According to r2SCAN, interstitial H at the interface between SiO2 and Si0.75Ge0.25(110) strained to the Si lattice (4.3 Å deep in the amorphous SiO2 measured from interface #1, number of Si bonds 1 for charge +1 e and 1 for charge -1 e) (remark: one site in one model; its rebonding leaves an atom further out short of a bond; the same calculation in HSE06 missed its lab check) has an effective correlation energy U for defect charge q = 0 of -2.36 eV.
At the HISS level, an As vacancy near the interface of Al2O3 on In0.5Ga0.5As(110) (5.0 Å into the In0.5Ga0.5As from interface 1, the upper (110) face of In0.5Ga0.5As against Al2O3, at a site bonded to 2 Ga + 2 In) (remark: one site in one model; includes a wider rearrangement of the stack; not converged with the cell's size; the same calculation in HSE06 missed its lab check) shows an effective correlation energy U for defect charge q = -1 of 0.60 eV and an effective correlation energy U for defect charge q = -2 of -0.22 eV.
According to HISS, an O vacancy near the HfO2/Ga-terminated GaAs(001) interface (0.4 Å into the amorphous HfO2 from interface 2, the lower cation-terminated (001) face of GaAs against HfO2, at a site bonded to 2 Ga + 1 Hf) (remark: one site in one model; a lower structure may be missing; the same calculation in HSE06 missed its lab check) has an effective correlation energy U for defect charge q = +1 of -0.59 eV.
According to HSE06, a near-interface V_C at the polar faces of 4H-SiC under nitrided SiO2 (3.8 Å into the 4H-SiC from interface 1, the Si face, (0001), of 4H-SiC against nitrided SiO2, at a site bonded to 4 Si) (remark: one site in one model; this method missed its lab check) has an effective correlation energy U for defect charge q = +1 of 0.13 eV, an effective correlation energy U for defect charge q = 0 of 1.09 eV and an effective correlation energy U for defect charge q = -1 of -0.18 eV.
At the r2SCAN level, a near-interfacial V_O center in the Al2O3 (amorphous)/β-Ga2O3(-201) stack (site with 3 Ga nearest neighbours, 3.3 Å into β-Ga2O3 from interface 1) (remark: one site in one model; the same calculation in HSE06 missed its lab check) shows an effective correlation energy U for defect charge q = +1 of -0.29 eV.
At the r2SCAN level, V_Si near the Si2N2O/Si(001) interface (3.5 Å into the Si from interface 2, Si coordination 4) (remark: one site in one model; a nearby site is lower; a lower state of another sort isn't counted; includes a wider rearrangement of the stack; the carrier is trapped on other atoms nearby; not converged with the cell's size; the same calculation in HSE06 missed its lab check) shows an effective correlation energy U for defect charge q = -1 of 0.27 eV.
At the HSE06 level, interstitial H near the a-Al2O3/a-SiO2 interface (within amorphous SiO2, 3.6 Å off interface 1, attached to 1 O in charge state q = +1, to 1 Si in charge state q = -1) (remark: one site in one model; its depth differs with its charge; this method missed its lab check) shows an effective correlation energy U for defect charge q = 0 of -3.11 eV.
At the HISS level, a vacancy on the Ga site near the interface of Al2SiO5 and GaN (0001) (d = 6.1 Å from interface 1 into GaN, (0001) Ga-face of GaN abutting Al2SiO5, NN: 4 N) (remark: one site in one model; the defect moves or rebonds away from this site; not converged with the cell's size; a broken-symmetry spin state; the same calculation in HSE06 missed its lab check) shows an effective correlation energy U for defect charge q = +2 of -0.64 eV.
At the r2SCAN level, interstitial O near the a-HfO2/a-InGaZn4O7 interface (d = 1.6 Å from interface 2 into the a-HfO2, bonded to 1 O (charge +2), bonded to 1 Hf, 1 In and 2 Zn (charge -2)) (remark: one site in one model; the defect moves or rebonds away from this site; its depth differs with its charge; the same calculation in HSE06 missed its lab check) shows an effective correlation energy U for defect charge q = 0 of 0.30 eV and an effective correlation energy U for defect charge q = -1 of -0.68 eV.
At the HSE06 level, interstitial O near the interface of SiO2 on the polar faces of Al0.25Ga0.75N (0.3 Å into the amorphous SiO2 from interface 2, the N face, (000-1), of Al0.25Ga0.75N against SiO2, bonded to 1 Ga + 1 O + 1 Si at charge +2, bonded to 1 Ga + 1 Si at charge -2) (remark: one site in one model; the defect moves or rebonds away from this site; not converged with the cell's size; an unsure charge correction; its depth differs with its charge; this method missed its lab check) shows an effective correlation energy U for defect charge q = -1 of -2.13 eV.
At the HISS level, a Si vacancy near the interface of Al2O3 on Si(001) (8.6 Å into the Si from interface 2, the lower (001) face of Si against Al2O3, at a site bonded to 4 Si) (remark: one site in one model; a nearby site is lower; a lower state of another sort isn't counted; not converged with the cell's size; the same calculation in HSE06 missed its lab check) shows an effective correlation energy U for defect charge q = -2 of 0.61 eV.
According to TASK, interstitial H near the interface of amorphous Al2O3 on ZnO(11-20) (2.3 Å into the ZnO from interface 1, bonded to 1 O at charge +1, bonded to 2 Zn at charge -1) (remark: one site in one model; the same calculation in HSE06 missed its lab check) has an effective correlation energy U for defect charge q = 0 of -3.86 eV.
At the HSE06 level, the O interstitial near the Al2O3/4H-SiC(0001) interface (0.4 Å into the amorphous Al2O3 from interface 2, the C face, (000-1), of 4H-SiC against Al2O3, bonded to 3 Si at charge +2, bonded to 2 Al + 1 C at charge -2) (remark: one site in one model; includes a wider rearrangement of the stack; the defect moves or rebonds away from this site; its depth differs with its charge; this method missed its lab check) shows an effective correlation energy U for defect charge q = +1 of -0.66 eV.
According to TASK, interstitial H near the a-Al2O3/a-Si3N4 interface (within amorphous Si3N4, 2.4 Å off interface 2, attached to 1 N in charge state q = +1, to 1 Si in charge state q = -1) (remark: one site in one model; not converged with the cell's size; its depth differs with its charge; the same calculation in HSE06 missed its lab check) has an effective correlation energy U for defect charge q = 0 of -3.98 eV.
At the HISS level, O interstitial near the SiO2–Si(001) interface (0.4 Å on the Si side of interface 1, coordinated by 2 Si at charge +2 and by 2 Si at charge -2) (remark: one site in one model; includes a wider rearrangement of the stack; the defect moves or rebonds away from this site; its depth differs with its charge; the same calculation in HSE06 missed its lab check) shows an effective correlation energy U for defect charge q = +1 of -2.54 eV.
At the HISS level, interstitial O near the interface of amorphous Al2O3 on amorphous InGaZnO4 (6.0 Å into the amorphous InGaZnO4 from interface 2, bonded to 2 O at charge +2, bonded to 1 Ga + 3 In + 1 Zn at charge -2) (remark: one site in one model; the defect moves or rebonds away from this site; not converged with the cell's size; the same calculation in HSE06 missed its lab check) shows an effective correlation energy U for defect charge q = 0 of 1.42 eV.
According to HSE06, V_P near the interface of an Al2O3 layer on the In-terminated InP(001) surface (4.9 Å into the InP from interface 2, the lower cation-terminated (001) face of InP against Al2O3, at a site bonded to 4 In) (remark: one site in one model; this method missed its lab check) has an effective correlation energy U for defect charge q = +2 of -0.36 eV, an effective correlation energy U for defect charge q = +1 of 1.02 eV and an effective correlation energy U for defect charge q = 0 of -0.18 eV.
At the HSE06+D3(BJ) level, S substituting for O near the interface of amorphous HfO2 on single-layer MoS2 (1.2 Å from interface 1 in a-HfO2, coordinated by 3 Hf) (remark: one site in one model; includes a wider rearrangement of the stack; not converged with the cell's size; this method missed its lab check) shows an effective correlation energy U for defect charge q = +5 of 0.16 eV, an effective correlation energy U for defect charge q = +4 of 1.64 eV, an effective correlation energy U for defect charge q = +3 of -1.54 eV and an effective correlation energy U for defect charge q = +2 of 1.13 eV.
According to HSE06 (relaxed in HSE06), the O2 interstitial in amorphous Ga-Zn oxide with a cation ratio of Ga:Zn = 2:1 (mean over sites next to voids) (remark: a learned potential made the glass; not checked against measurements, and a related check on crystals missed) has an effective U of the defect of 0.13 eV.
According to HISS, interstitial H near the interface of Al2O3 on Al0.25Ga0.75N(0001) (0.9 Å into the Al0.25Ga0.75N from interface 2, the N face, (000-1), of Al0.25Ga0.75N against Al2O3, bonded to 1 N at charge +1, bonded to 2 Al at charge -1) (remark: one site in one model; the H stays a proton, with its electrons on the stack's own atoms; its depth differs with its charge; the same calculation in HSE06 missed its lab check) has an effective correlation energy U for defect charge q = 0 of -3.03 eV.
At the HISS level, interstitial O near the interface of amorphous HfO2 on amorphous In2O3 (5.0 Å into the amorphous In2O3 from interface 2, bonded to 2 In + 1 O at charge +2, bonded to 3 In at charge -2) (remark: one site in one model; includes a wider rearrangement of the stack; the defect moves or rebonds away from this site; not converged with the cell's size; its depth differs with its charge; the same calculation in HSE06 missed its lab check) shows an effective correlation energy U for defect charge q = +1 of -1.31 eV and an effective correlation energy U for defect charge q = 0 of 2.02 eV.
At the DD-PBE0 level, interstitial oxygen in amorphous InGaZnO4 quenched at 3 K/ps (at a site where it rests at charge 0 as a peroxide ion, with O bonded to Zn at 2.08 Å, Ga at 2.20 Å, Zn at 2.21 Å, and O bonded to Ga at 1.93 Å, In at 2.20 Å) (remark: a learned potential made the glass; not checked against measurements, and a related check on crystals missed; a single hole may be bound too weakly; one site in one model; includes a lasting rearrangement of the glass) shows an effective U of the defect of -0.65 eV.
At the TASK level, interstitial O near the interface of HfO2/SiO2 on Si(110) (1.1 Å into the amorphous HfO2 from interface 3, the second interface of SiO2 with HfO2, bonded to 3 Hf + 1 O at charge 0, bonded to 2 Hf at charge -2) (remark: one site in one model; its depth differs with its charge; the same calculation in HSE06 missed its lab check) shows an effective correlation energy U for defect charge q = -1 of 0.13 eV.
At the r2SCAN level, an O vacancy close to the o-HfO2(100)/a-SiO2 heterointerface (layer: amorphous SiO2, distance from interface 1: 0.6 Å, bonded atoms: 1 Hf + 1 Si) (remark: one site in one model; the carrier is trapped on other atoms nearby; not converged with the cell's size; the same calculation in HSE06 missed its lab check) shows an effective correlation energy U for defect charge q = -1 of -0.42 eV.
According to HSE06 (relaxed in HSE06), the O2 interstitial in amorphous Ga-Zn oxide with a cation ratio of Ga:Zn = 1:2 (mean over sites next to voids) (remark: a learned potential made the glass; not checked against measurements, and a related check on crystals missed) has an effective U of the defect of 0.06 eV.
According to HISS, interstitial H near the interface of Si3N4 on the polar faces of Al0.25Ga0.75N (N-face (000-1) Al0.25Ga0.75N/Si3N4 interface 2, 2.0 Å on the Al0.25Ga0.75N side, bonded to 1 N in charge state +1, to 3 Al in charge state -1) (remark: one site in one model; the same calculation in HSE06 missed its lab check) has an effective correlation energy U for defect charge q = 0 of -2.96 eV.
At the HISS level, N on Si's site near the interface of pseudomorphic Si0.75Ge0.25 on Si(001) (z = 0.3 Å into Si0.75Ge0.25, with z = 0 at interface 1, site surrounded by 1 Ge and 3 Si nearest neighbours) (remark: one site in one model; the same calculation in HSE06 missed its lab check) shows an effective correlation energy U for defect charge q = 0 of 0.72 eV.
According to HSE06, extra N atom at an interstitial site near the SiO2/Si3N4 interface (within amorphous SiO2, 1.2 Å off interface 1, attached to 1 N in charge state q = +3, to 3 Si in charge state q = -3) (remark: one site in one model; the defect moves or rebonds away from this site; its depth differs with its charge; this method missed its lab check) has an effective correlation energy U for defect charge q = 0 of 0.84 eV.
According to r2SCAN, an Al vacancy near the interface of pseudomorphic Al0.5Ga0.5N on GaN(0001) (1.0 Å into the Al0.5Ga0.5N from interface 2, the N face, (000-1), of GaN against Al0.5Ga0.5N, at a site bonded to 4 N) (remark: one site in one model; a broken-symmetry spin state; the same calculation in HSE06 missed its lab check) has an effective correlation energy U for defect charge q = 0 of 0.89 eV.
According to HISS, substitutional indium (In_Si) near the interface in an amorphous SiO2-on-InGaZnO4 stack, both layers amorphous (0.9 Å from interface 2 in a-SiO2, coordinated by 4 O) (remark: one site in one model; includes a wider rearrangement of the stack; involves a charge at which the stack's own anions bond to each other; not converged with the cell's size; the same calculation in HSE06 missed its lab check) has an effective correlation energy U for defect charge q = 0 of 1.13 eV.
According to HSE06, interstitial O near the a-Al2O3/a-In3GaZn2O8 interface (2.9 Å into amorphous Al2O3 from interface 2, bonded to 2 Al + 1 In at charge +2 and to 2 Al + 1 Zn at charge -2) (remark: one site in one model; includes a wider rearrangement of the stack; the defect moves or rebonds away from this site; its depth differs with its charge; this method missed its lab check) has an effective correlation energy U for defect charge q = +1 of 0.23 eV.
At the r2SCAN level, an As vacancy near the As-terminated GaAs(001)/Al2O3 interface (9.4 Å into the GaAs from interface 1, the upper As-terminated (001) face of GaAs against Al2O3, at a site bonded to 4 Ga) (remark: one site in one model; the defect moves or rebonds away from this site; not converged with the cell's size; the same calculation in HSE06 missed its lab check) shows an effective correlation energy U for defect charge q = -1 of 0.39 eV and an effective correlation energy U for defect charge q = -2 of -0.37 eV.